Simulation summary

Calculations on LaSc(AsO4)2 in P-3m1 with r2SCAN yield a calculated least direct gap slope with log volume of -5.28 eV and a hydrostatic bulk modulus of 106 GPa. With r2SCAN, we obtain for CuPO3 in R-3 a calculated least direct gap slope with log volume of 2.39 eV and a hydrostatic bulk modulus of 17.0 GPa. Calculations on the barium tungsten oxide Ba2W3O10 in C2/m with r²SCAN+U yield a calculated least direct gap slope with log volume of 0.75 eV, a log moment slope with log volume of 0.16 and a hydrostatic bulk modulus of 121 GPa. Calculations on CsH3PO3F in P21/c with r²SCAN+rVV10 yield a calculated least direct gap slope with log volume of -3.77 eV and a hydrostatic bulk modulus of 21.0 GPa. Calculations on Bi4Te3S3 in R3m with r²SCAN+rVV10 yield a calculated least direct gap slope with log volume of 2.82 eV and a hydrostatic bulk modulus of 29.7 GPa. Calculations on Rb2LaNb2O7Cl in P4/mmm with r2SCAN yield a calculated least direct gap slope with log volume of 1.51 eV and a hydrostatic bulk modulus of 57.6 GPa. With r2SCAN, we obtain for Sc6SeO12 in R-3 a calculated least direct gap slope with log volume of -4.06 eV and a hydrostatic bulk modulus of 184 GPa. Calculations on V2WO8 in Cm with r2SCAN yield a calculated least direct gap slope with log volume of 3.11 eV and a hydrostatic bulk modulus of 64.8 GPa. Calculations on ZnTeO3 in Pbca with r2SCAN yield a calculated least direct gap slope with log volume of 1.11 eV and a hydrostatic bulk modulus of 50.6 GPa. With r²SCAN+U, we obtain for the magnesium nickel oxide MgNi2O4 in C2/m a calculated least direct gap slope with log volume of 0.87 eV, a log moment slope with log volume of 0.49 and a hydrostatic bulk modulus of 181 GPa. Calculations on the copper molybdenum oxide CuMoO4 in P-1 with r2SCAN yield a calculated least direct gap slope with log volume of 2.36 eV, a log moment slope with log volume of 0.11 and a hydrostatic bulk modulus of 57.1 GPa. Experiment gives it a bulk modulus of 68 GPa (γ, third-order Birch-Murnaghan fit, B' = 3.1, high-pressure powder XRD). Calculations on orthorhombic perovskite BaHfS3 with r2SCAN yield a calculated least direct gap slope with log volume of 1.83 eV and a hydrostatic bulk modulus of 79.8 GPa.